Simulation summary

Within r²SCAN+rVV10 with HSE06 band edges, R-3m RbPrSe2(0001) on P63/mmc MoSe2(0001) (remark: 4f levels left out) is found to have a valence band offset (RbPrSe<sub>2</sub> relative to MoSe<sub>2</sub>) of 1.05 eV and a conduction band offset (RbPrSe<sub>2</sub> relative to MoSe<sub>2</sub>) of 2.17 eV.
R-3m Bi2GeTe4(0001) on Cmcm Al2TiO5(011) was studied in r²SCAN+rVV10 with HSE06 band edges, where its valence band offset (Bi<sub>2</sub>GeTe<sub>4</sub> relative to Al<sub>2</sub>TiO<sub>5</sub>) equals 2.41 eV and its conduction band offset (Bi<sub>2</sub>GeTe<sub>4</sub> relative to Al<sub>2</sub>TiO<sub>5</sub>) equals -1.97 eV.